- (100)-oriented orthorhombic Co$_3$Pd surface in Imm2, 7.7 Å thin film: DFT (PBEsol) D(E) averaged from about 0.2 eV below to about 0.2 eV above E$_F$ 1.087 states/eV per atom, spin polarisation in the vicinity of the Fermi level -82.57 %, largest local magnetic moment (spin contribution) 2.015 μB
- (100)-oriented η2-AlCu surface in C2/m, 6.0 Å thin film: r2SCAN meta-GGA D(E) averaged from about 0.2 eV below to about 0.2 eV above E$_F$ 0.401 states/eV per atom
- (001)-oriented monoclinic Pt$_3$Au surface in C2/c, 9.1 Å thin film: DFT (PBE) (remark: doubtful) D(E) averaged from about 0.2 eV below to about 0.2 eV above E$_F$ 1.270 states/eV per atom
- (001)-oriented tetragonal Pd$_4$Se surface in P$\bar{4}$2$_1$c, 5.6 Å thin film: DFT (PBE) D(E) averaged from about 0.2 eV below to about 0.2 eV above E$_F$ 0.821 states/eV per atom
- (100)-oriented tetragonal SrCu$_2$Sb$_2$ surface in P4/nmm, 6.8 Å thin film: r2SCAN meta-GGA (remark: doubtful) D(E) averaged from about 0.2 eV below to about 0.2 eV above E$_F$ 0.359 states/eV per atom
- (11$\bar{2}$0)-oriented rhombohedral LaY surface in R3m, 7.4 Å thin film: DFT (PBE) D(E) averaged from about 0.2 eV below to about 0.2 eV above E$_F$ 1.694 states/eV per atom
- cubic Pd (palladium) in Fm$\bar{3}$m, (110) face, 5.6 Å thin film: DFT-LDA D(E) averaged from about 0.2 eV below to about 0.2 eV above E$_F$ 2.553 states/eV per atom
- (11$\bar{2}$0)-oriented rhombohedral CSi$_3$ surface in R3m, 4.9 Å thin film: DFT (PBE) D(E) averaged from about 0.2 eV below to about 0.2 eV above E$_F$ 0.358 states/eV per atom